DFT results

r²SCAN gives La2Pt6Sb in C2/m a Bader volume averaged over La sites of 19.8 Å³, a Bader volume averaged over Pt sites of 20.6 Å³ and a Bader volume averaged over Sb sites of 17.9 Å³.
r²SCAN predicts that AgCd2AlS4 in I-42m has a 4d orbital population per Ag atom (occupied states) of 9.9, an occupied Ag 4d band centre relative to the VBM of -2.51 eV, a 4d orbital population per Cd atom (occupied states) of 10, an occupied Cd 4d band centre relative to the VBM of -7.88 eV, a 3p orbital population per Al atom (occupied states) of 1.6 and a 3p orbital population per S atom (occupied states) of 5.0.
r2SCAN+U predicts that Cu2FeCrO4 in P-3m1 has a bulk modulus K of 169 GPa.
r²SCAN predicts that LaAu2Al5 in Immm has a 3p orbital population per Al atom (occupied states) of 2.2 and an occupied Al 3p band centre relative to EF of -4.01 eV.
r²SCAN predicts that SiO2 in Ima2 has a DOS effective mass md* of the conduction band of 0.61 m₀, a CB effective density of states at 300 K of 1.2e+19 cm⁻³, an E_CB2 − E_CB1 of 2.91 eV, a mh* of 5.3 m₀, a mh* (DOS) of 14 m₀ and a Nv at 300 K of 1.3e+21 cm⁻³.
r2SCAN+U predicts that KLiNpBr5 in C2/c has a net magnetization of 0.50 μB/atom.
r2SCAN shifted to the HSE06 gap gives CsLiOsH6 in Cm a n(0) of 1.94, an electronic contribution to the dielectric constant of 3.78, a real part of the complex refractive index at 589 nm of 2.04, a birefringence in the long-wavelength limit of 0.188, a Δn(589 nm) of 0.322 and a direct-transition absorption onset at α = 1 × 10⁴ cm⁻¹ of 3.00 eV.
r²SCAN gives YZrIr in Pnma a shear modulus μ of 31.9 GPa, an E of 87.2 GPa, a Poisson ratio (ν) of 0.37, a D_calc of 9.21 g cm⁻³, a bulk modulus under hydrostatic loading of 110 GPa and an AU of 0.26.
r²SCAN gives La2Rh4Ga3Al in P-4m2 a bulk modulus K of 124 GPa.
r2SCAN+rVV10 predicts that CeS2Br2 in C2/m has a shear modulus μ of 7.6 GPa, an E of 19.5 GPa, a Poisson ratio (ν) of 0.29, a D_calc of 4.04 g cm⁻³, a bulk modulus under hydrostatic loading of 13.7 GPa and an AU of 1.8.
r2SCAN+U predicts that Ba2Mo2F11 in P32 has a 5p orbital population per Ba atom (occupied states) of 5.9, an occupied Ba 5p band centre relative to the VBM of -11.10 eV, a 4d orbital population per Mo atom (occupied states) of 3.6, an occupied Mo 4d band centre relative to the VBM of -3.39 eV, a 2p orbital population per F atom (occupied states) of 5.7 and an occupied F 2p band centre relative to the VBM of -4.33 eV.
r²SCAN predicts that Ti2Se3 in P21/m has a net magnetization of 0.00 μB/atom.
r²SCAN gives Sr2AlSi in Amm2 a shortest Al–Si distance of 2.58 Å, a shortest Sr–Si distance of 3.33 Å and a shortest Sr–Al distance of 3.36 Å.
r²SCAN gives ScZnInGa in Pmmm a Bader volume averaged over Sc sites of 11.8 Å³, a Bader volume averaged over Zn sites of 18.1 Å³, a Bader volume averaged over In sites of 22.6 Å³ and a Bader volume averaged over Ga sites of 21.0 Å³.
r2SCAN+rVV10 gives MgGa2TeSe6 in C2/c an electron effective mass m* of 0.51 m₀.
r²SCAN gives Mg6PdZn5 in P2/m a formation energy of -0.20 eV/atom.